DFT results

We ran DFT-r2SCAN on an O atom (bonded to 1 In, 1 Ga and 1 Zn; to 1 In, 1 Ga and 2 Zn without the defect; 2.68 Å from the defect) at an O vacancy (charge +2; the missing O was bonded to 3 In and 1 Ga; nearest metals Ga at 2.1 Å, In at 2.3 Å, In at 2.4 Å, In at 2.5 Å and Zn at 3.1 Å) in amorphous InGaZnO4 (remark: not checked against measurements; a learned potential made the glass; includes a lasting rearrangement of the glass; without the cell's charged background, about 0.2 eV higher per unit of positive charge; with the core hole its sign may differ) and found that its initial-state contribution to the O 1s binding energy shift from the average over O atoms in the defect-free film is -0.04 eV and its initial-state contribution to the O 1s binding energy shift, referenced to the same atom with no defect present is -0.27 eV.